Computed values

crystal; space group; case; theory; remark; lattice thermal conductivity reduction at 300 K [%]; additional thermal resistivity at 300 K [m K/kW]
B4 ZnO; -; arsenic-on-oxygen substitution, defect charge -1, conc. 1E20 cm-3, w/o free-carrier scattering, directional avg.; PBEsol (partly with r2SCAN force constants) + T-matrix and Boltzmann transport; "the same calculation in r2SCAN missed its lab check on dopants that give free carriers; the defect's scattering is probably a little low"; 43; 16
4H-SiC; -; interstitial sodium atom, 4H polytype, +1 charge state, defect concentration 1×10²⁰ cm⁻³, free-carrier scattering neglected, directionally averaged; PBEsol (partly with r2SCAN force constants) + T-matrix and Boltzmann transport; "the same calculation in r2SCAN missed its lab check on dopants that give free carriers; the defect's scattering is probably a little low; from a small supercell, whose images affect the defect strongly"; 33; 1.2
zinc-blende Ge0.5Si0.5; F-43m; zirconium-on-germanium substitution, ordered cell, q = 0, Zr relaxed off-site, n_def = 1e20 cm⁻³; r2SCAN + T-matrix and Boltzmann transport; "this method missed its lab check; the real, disordered material conducts heat much less well"; 67; 16
wurtzite BeO; -; carbon-on-beryllium substitution, defect charge -4, off-center C resembling an interstitial next to a vacancy, scattering by free carriers excluded, 1e20 defects per cm³, mean over crystal directions; PBEsol (partly with r2SCAN force constants) + T-matrix and Boltzmann transport; "the same calculation in r2SCAN missed its lab check on dopants that give free carriers; the defect's scattering is probably a little low"; 74; 7.8
c-BAs; -; tin-on-boron substitution, q = +1, defect density 1×10²⁰ cm⁻³, without phonon-carrier scattering; PBEsol (partly with r2SCAN force constants) + T-matrix and Boltzmann transport; "the same calculation in r2SCAN missed its lab check on dopants that give free carriers; from a small supercell, whose images affect the defect strongly"; 89; 6.2
zinc-blende GaAs; F-43m; scandium-on-gallium substitution, neutral charge state, defect density 1×10²⁰ cm⁻³; r2SCAN + T-matrix and Boltzmann transport; this method missed its lab check; 39; 15
cubic AlP; -; oxygen-on-phosphorus substitution, charge state -1, off-center O, free-carrier scattering neglected, defect concentration 1×10²⁰ cm⁻³; r2SCAN + T-matrix and Boltzmann transport; "this method missed its lab check on dopants that give free carriers; the defect's scattering is probably a little low"; 53; 11
cubic BP; -; hafnium-on-boron substitution, charge state +1, off-center Hf, free-carrier scattering neglected, defect concentration 1×10²⁰ cm⁻³; r2SCAN + T-matrix and Boltzmann transport; this method missed its lab check on dopants that give free carriers; 80; 8.2
zinc-blende InAs; F-43m; boron-on-arsenic substitution, q = -2, defect density 1×10²⁰ cm⁻³, without phonon-carrier scattering; HSE06 (partly with r2SCAN force constants) + T-matrix and Boltzmann transport; "the same calculation in r2SCAN missed its lab check on dopants that give free carriers; the defect's scattering is probably a little low"; 24; 12
ZnInGaO4; R3m; B on Ga's site, ordered model, neutral, 1e20 defects/cm³, averaged over directions; PBEsol (partly with r2SCAN force constants) + T-matrix and Boltzmann transport; "the same calculation in r2SCAN missed its lab check; the real, disordered material conducts heat much less well; probably a little high, from the phonon mesh"; 17; 8.6
diamond-cubic Ge; -; substitutional oxygen dopant, 1×10²⁰ cm⁻³ defects in the -2 charge state, O displaced on relaxation into an interstitial–vacancy-like pair, without phonon–carrier scattering; HSE06 (partly with r2SCAN force constants) + T-matrix and Boltzmann transport; "the same calculation in r2SCAN missed its lab check on dopants that give free carriers; rough, as its electronic state depends on the k-points; rough, as an atom is too loosely held to be harmonic; rough, as it relaxed to another structure than r2SCAN's; that move may be an artifact of one k-point"; 62; 25
w-InN; -; phosphorus-on-nitrogen substitution, charge state 0, defect concentration 1×10²⁰ cm⁻³, orientational average; r2SCAN + T-matrix and Boltzmann transport; this method missed its lab check; 41; 5.9